First-principles data

Within MACE-MPA-0 (machine-learned potential), Fe$_3$Al$_2$B$_2$ in Cmmm, No. 65 is found to have a formation energy of -0.4 eV per atom. Within PBEsol, TaRuCu3Pt in Cm (Cm order with 42% unlike pairs) is found to have a formation energy of 0.0 eV per atom. In2AsSb in P4/nmm (started as Pmmn) was studied in r2SCAN, where its formation energy equals -0.1 eV per atom. Within SCAN+rVV10, CaY2ZrO6 in R3 (remark: doubtful: it includes the strain energy of another functional's geometry) is found to have a formation energy of -3.8 eV per atom. Within vdW-DF3-opt1, Nb2 S1 Se1 Te2 in P3m1, #156 (P3m1-ordered, unlike-pair fraction 27%) (remark: doubtful: it includes the strain energy of another functional's geometry) is found to have a formation energy of -0.7 eV per atom. La2FeSn in Pnma was studied in PBEsol, where its formation energy equals -0.4 eV per atom. Na$_2$LaInSe$_4$ in P2/m, No. 10 was studied in HSE06, where its formation energy equals -1.4 eV per atom. Within SOGGA11, MnPdO$_4$ in P2$_1$/c, No. 14 (remark: doubtful: it includes the strain energy of another functional's geometry) is found to have a formation energy of -0.6 eV per atom. SrBi$_2$S$_4$ in R$\bar{3}$m, No. 166 was studied in LDA (remark: doubtful: it includes the strain energy of another functional's geometry), where its formation energy equals -1.0 eV per atom. Within SevenNet-l3i5 (machine-learned potential), YLu$_2$As$_3$ in I4/mmm, No. 139 is found to have a formation energy of -1.5 eV per atom. Within r2SCAN, RbBrF6 in R-3m is found to have a formation energy of -1.6 eV per atom. Si$_{13}$C in Imm2, No. 44 was studied in GAM, where its formation energy equals 0.1 eV per atom.